Computed values

fluorinated monoclinic HfO2(-111), with 18.3 F per nm², one impact of a neutral 25 eV Xe atom, incident along the normal, aimed at a point 0.1 Å from the highest Hf atom, on a line that passes 0.54 Å from F 1.8 Å above the top and 0.10 Å from Hf at the top, slab at 0 K; r2SCAN molecular dynamics (remark: the total energy wasn't well conserved; one trajectory, not a mean); final kinetic energy of the remaining atoms after 426 fs: 6.82 eV; potential-energy increase ΔE<sub>p</sub> in the final frame, at 426 fs: 7.79 eV; energy dissipated by the damping representing the surrounding solid by the end of the 426 fs run: 9.76 eV
uncovered Mo(110) substrate, one impact of a neutral 50 eV Ar atom, 75° off normal, 0 K slab, initial line of flight 1.83 and 1.43 Å from two outermost-layer Mo atoms; r2SCAN molecular dynamics (remark: the error in the total energy is over a tenth of the energy lost; one trajectory, not a mean); final kinetic energy of the remaining atoms after 217 fs: 0.64 eV; potential-energy increase ΔE<sub>p</sub> in the final frame, at 217 fs: 0.32 eV; energy dissipated by the damping representing the surrounding solid by the end of the 217 fs run: 0.38 eV